{"formula": "spinel zinc chromite (110)", "case": "terminated by a half layer of O, with a half layer of Cr, a half layer of O and ZnCrO₂ beneath", "xc": "r2SCAN+U", "surface energy [J m⁻²]": 2.24}
{"formula": "Föppl-structure lithium peroxide", "case": "N substitutional on O, in equilibrium with the phases into which the crystal would decompose", "xc": "r2SCAN with HSE06 band edges", "formation energy (EF = Eg/2) [eV]": 3.67}
{"formula": "La2Cu2O5", "sg": "Pbam", "case": "neutral Cu vacancy, Cu-rich", "xc": "DFT (r2SCAN)", "E_f [eV]": 1.72}
{"formula": "Li₄Ca₂MgSi₂N₆", "sg": "C2/m, #12", "case": "Cr substitutional on Mg", "xc": "r2SCAN with HSE06 band edges", "remark": "further charges may be stable", "number of unpaired electrons per defect of charge +3": 1, "number of unpaired electrons per defect of charge +2": 2, "number of unpaired electrons per defect of charge +1": 3, "number of unpaired electrons per defect of charge 0": 4}
{"formula": "gallium(III) arsenide (GaAs)", "case": "Te substitutional on As adjacent to an As monovacancy", "xc": "hybrid DFT (HSE06)", "remark": "the host may rearrange around Te_As–v_As(0); Te_As–v_As can rearrange into a lower defect", "metastable (0/1+) defect level above the top of the valence band [eV]": 0.35, "metastable (0/1+) defect level below the bottom of the conduction band [eV]": 0.99}
{"formula": "4H-silicon carbide", "sg": "P6₃mc, #186", "case": "H interstitial adjacent to a N interstitial", "xc": "hybrid DFT (HSE06)", "(0/1+) defect level above the top of the valence band [eV]": 0.62, "(0/1+) defect level below the bottom of the conduction band [eV]": 2.52}
{"formula": "zircon-type hafnium orthosilicate", "case": "Pd interstitial migration, charge state 0", "xc": "hybrid DFT (HSE06)", "migration barrier height along [0 0 1] [eV]": 0.05}
{"formula": "LaPS₄", "sg": "I4₁/acd, #142", "case": "Ca substitutional on La, site 8a at 0 0.25 0.38", "xc": "r2SCAN+rVV10 with HSE06 band edges", "emission FWHM at 300 K for electron capture in charge state 0 [eV]": 0.50}
{"formula": "NaNbS₂ (10-14)", "sg": "P6₃/mmc, #194", "case": "S-terminated, with S and Na₂Nb₂ beneath, from the bulk band edges", "xc": "hybrid DFT (HSE06)", "VBM depth below vacuum [eV]": 3.77}
{"formula": "pyrochlore Nd₂Pt₂O₇ (331)", "case": "O-terminated, with 2 Pt (out of NdPt₃), O and O beneath, from the bulk band edges", "xc": "DFT (r2SCAN)", "remark": "4f levels left out", "VBM depth below vacuum [eV]": 5.60}
{"formula": "MnZr(BO₃)₂ (01-12)", "sg": "R-3, #148", "case": "terminated by a half layer of O, with a half layer of B₂O₂, a half layer of O and MnZr beneath, from the bulk band edges", "xc": "r2SCAN+U", "electron affinity (EA) [eV]": 3.19}
{"formula": "La₀.₇₅Y₀.₂₅AgSb₂", "sg": "P4/nmm, #129", "case": "disordered solid solution", "xc": "r2SCAN+rVV10", "⟨dNN(La–Ag)⟩ [Å]": 3.59, "⟨dNN(La–Sb)⟩ [Å]": 3.33, "⟨dNN(Y–Ag)⟩ [Å]": 3.58, "⟨dNN(Y–Sb)⟩ [Å]": 3.27}
{"formula": "rock-salt strontia", "case": "Cl substitutional on O, in the growth that favours it most", "xc": "r2SCAN with HSE06 band edges", "formation energy (EF = Eg/2) [eV]": -0.11}
{"formula": "Ag₃P₁₁ (20-1)", "sg": "Cm, #8", "case": "Ag-terminated, with P beneath, from the bulk band edges", "xc": "hybrid DFT (HSE06)", "electron affinity (EA) [eV]": 3.80}
{"formula": "Y(CN₂)F", "sg": "P2₁/m, #11", "case": "Dy substitutional on Y, in equilibrium with the phases into which the crystal would decompose", "xc": "r2SCAN with HSE06 band edges", "formation energy (EF = Eg/2) [eV]": 0.17}
{"formula": "alpha-tantalum hemicarbide (0001)", "sg": "P-3m1, #164", "case": "Ta-terminated, with C beneath", "xc": "DFT (r2SCAN)", "work function Φ [eV]": 4.95}
{"formula": "ZnMo₂O₇ (101)", "sg": "P2₁, #4", "case": "O-terminated, with O and Mo beneath", "xc": "DFT (r2SCAN)", "filled surface-state level above Ev [eV]": 0.26, "mean tensile surface stress (τ11 + τ22)/2 [N/m]": 0.1}
{"formula": "Te₂O₃F₂", "sg": "P-1, #2", "case": "Te self-interstitial, in the growth that favours it most", "xc": "r2SCAN+rVV10 with HSE06 band edges", "remark": "further charges may be stable", "formation energy (charge +6, Fermi level at VBM) [eV]": -6.38, "formation energy (charge +5, Fermi level at VBM) [eV]": -4.75, "formation energy (charge +4, Fermi level at VBM) [eV]": -4.46, "formation energy (charge +2, Fermi level at VBM) [eV]": -1.20, "formation energy (charge +1, Fermi level at VBM) [eV]": 1.52, "formation energy (charge 0, Fermi level at VBM) [eV]": 3.45}
{"formula": "CdGa₄P₄S", "sg": "R3m, #160", "case": "F substitutional on S", "xc": "hybrid DFT (HSE06)", "remark": "further charges may be stable", "(1−/1+) defect level above the top of the valence band [eV]": 1.32, "(1−/1+) defect level below the bottom of the conduction band [eV]": 1.04}
{"formula": "SrCo₂As₂ (101)", "sg": "I4/mmm, #139", "case": "As-terminated, with Co beneath", "xc": "DFT (r2SCAN)", "surface energy [J m⁻²]": 0.94}
{"formula": "MnPd₇P₂ (103)", "sg": "I4/mmm, #139", "case": "terminated by a half layer of Pd, with Pd and Pd beneath", "xc": "DFT (r2SCAN)", "magnetic moment within the atomic spheres of the uppermost Mn atoms [μ_B]": 4.30}
{"formula": "CaZrV₂O₈", "sg": "I-4m2, #119", "case": "La substitutional on Ca", "xc": "r2SCAN with HSE06 band edges", "remark": "further charges may be stable", "no-phonon line energy for hole trapping by the defect in charge state 0 [eV]": 3.52, "relaxation energy E_rel (hole capture, initial charge 0) [eV]": 0.96, "mean energy of the phonons coupled to hole capture by a centre of charge 0 [meV]": 91, "lower limit of the Huang-Rhys parameter for hole capture at q = 0": 10.6, "classical nonradiative hole-trapping barrier (defect charge 0 before capture) [eV]": 1.71, "emission maximum assuming radiative hole capture by a center of charge 0 [eV]": 2.56}
{"formula": "BiPaSe₄", "sg": "P2/m, #10", "xc": "r2SCAN+rVV10", "convex hull distance ΔE_hull [meV atom⁻¹]": 9, "cohesive energy Ec [eV/atom]": 4.42, "calculated density [g/cm3]": 6.84, "ΔHf (incl. SOC) [eV/atom]": -1.009}
{"formula": "Ga₂CrTe₄", "sg": "P-3m1, #164", "xc": "r2SCAN+rVV10", "geometric thickness of one layer (without vdW radii) [Å]": 10.47, "relaxation strain of the exfoliated layer [%]": 0.0, "interlayer spacing in the crystal [Å]": 13.87, "nearest atom-pair distance across the interlayer gap [Å]": 4.13}